DFT results

According to a photovoltaic cell's simulation (drift-diffusion, with G0W0's gap and AMSET on r²SCAN's bands), P2 Pb1 S6 [R3] (light: sun, lifetime: 1, gap: G0W0, bands: semilocal) has a cell efficiency in sunlight of 7.8 %, an open-circuit voltage in sunlight of 0.35 V, a short-circuit current per watt in sunlight of 346 mA/W and a fill factor in sunlight of 64 %. According to a photovoltaic cell's simulation (drift-diffusion, with HSE06's gap and AMSET on r²SCAN's bands), perovskite BiInO₃ [Pna2₁] has a cell efficiency in sunlight of 0.099 %, a fill factor in sunlight of 84 %, a short-circuit current per watt in sunlight of 0 mA/W and an open-circuit voltage in sunlight of 2.65 V.